W2P (space group I4/mcm); DFT-PBEsol; lowest ω_opt(Γ) (< 0 if imaginary): 101.3 cm⁻¹
GaAg3Ba2 (space group Pmm2); DFT-HSE06; average volume per atom: 30.2 Å3/atom
Nb2Ni3RhAl6 (space group I4mm); DFT-r2SCAN; unit-cell edge length a: 4.089 Å; c: 19.57 Å; calculated density: 6.361 g/cm3; ⟨dNN⟩: 2.552 Å; shortest Ni–X distance (X in the first shell): 2.471 Å; distance from nickel to the furthest atom in its first coordination sphere: 2.532 Å
Si5GeSn4 (space group I-4m2), under 4 GPa pressure; PET-OMat-S (machine-learned potential); average volume per atom: 25.1 Å3/atom
PuCs2Cl6 (space group P-3m1); SCAN+rVV10; net magnetization: 0.44 μB/atom
Ga7PSb6 (space group I-4m2); DFT-r2SCAN; average volume per atom: 27.5 Å3/atom
CsAcF4 (space group P4/mmm); TASK (remark: doubtful); orientationally averaged effective hole mass (harmonic average): 3.460 m0
Si3GeSn2 (space group I-4m2); DFT-HSE06; calculated minimum direct band gap: 0.917 eV